1. C2Cr2TaTi (#194): r2SCAN density of states within about 0.4 eV of the Fermi level 0.772 states/eV per atom
2. SrCoPdO6 (P-31m), +1% uniaxial strain along [0001]: r2SCAN (remark: doubtful: a missing or small moment may come from starting with too little spin, or none) density of states within about 0.4 eV of the Fermi level 0.622 states/eV per atom, spin polarisation near the Fermi level -29.85 %
3. cubic Mn7O12Sr, (001) in-plane biaxial strain of -3%: PBEsol (remark: doubtful: two programs disagree under PBEsol) density of states within about 0.4 eV of the Fermi level 0.427 states/eV per atom
4. Mn2Ag2AsS6 (C2/m), C2/m order with 56% unlike pairs: r2SCAN density of states within about 0.4 eV of the Fermi level 0.275 states/eV per atom, spin polarisation near the Fermi level 93.18 %
5. Fe3PtZr8 (#21): LAK density of states within about 0.4 eV of the Fermi level 0.893 states/eV per atom
6. CrPt9Ti2 (#123), -3% (110) biaxial strain, out-of-plane dimension fixed: r2SCAN density of states within about 0.4 eV of the Fermi level 0.587 states/eV per atom, spin polarisation near the Fermi level 38.49 %, largest spin moment on one atom 3.338 μB
7. AgAs2AuCa2 (#187): r2SCAN density of states within about 0.4 eV of the Fermi level 0.053 states/eV per atom
8. Cu4Sn2SeSTe4 (Cm): r2SCAN density of states within about 0.4 eV of the Fermi level 0.227 states/eV per atom
9. MnPt2Pd8 (C2/m), spins alternating (110) planes: r2SCAN density of states within about 0.4 eV of the Fermi level 1.254 states/eV per atom, largest spin moment on one atom 4.281 μB, energy relative to the ferromagnetic start 25.96 meV per Mn atom
10. Ni6Ti7 (#166), +1.5% (0001) biaxial strain, out-of-plane dimension fixed: HSE06 density of states within about 0.4 eV of the Fermi level 0.840 states/eV per atom, energy relative to the unstrained cell 6.890 meV/atom, mean in-plane stress, positive in tension 5.303 GPa
11. CaAgCl4 (I4/mcm): optB88-vdW density of states within about 0.4 eV of the Fermi level 0.388 states/eV per atom
12. Pt2P (P4/mmm): LDA density of states within about 0.4 eV of the Fermi level 0.372 states/eV per atom
13. NbSn4S8Se2 (P3m1): LDA density of states within about 0.4 eV of the Fermi level 0.177 states/eV per atom
14. Cu4S (#114): AM05 density of states within about 0.4 eV of the Fermi level 0.229 states/eV per atom
15. Lu2IrCrO8 (Cmmm): r2SCAN density of states within about 0.4 eV of the Fermi level 0.333 states/eV per atom, spin polarisation near the Fermi level 67.25 %, largest spin moment on one atom 1.646 μB
16. C2HfN2Nb2Ta (#12): r2SCAN density of states within about 0.4 eV of the Fermi level 0.324 states/eV per atom